First-principles data

| Formula | Symmetry | Theory | Remark | Bulk elastic modulus [GPa] |
|---|---|---|---|---|
| Sr2YBiO2Te3 | Cm, no. 8 | SevenNet-l3i5 (machine-learned potential) | - | 32 |
| W3Si2 | P4/mbm, no. 127 | SG4 | - | 270 |
| HfW2CrN2 | P4mm, no. 99 | MACE-MPA-0 (machine-learned potential) | - | 286 |
| MoPtTi | Cmmm | SevenNet-l3i5 (machine-learned potential) | doubtful: it relaxed to a cell whose proportions differ from the given one's by over 8% | 210 |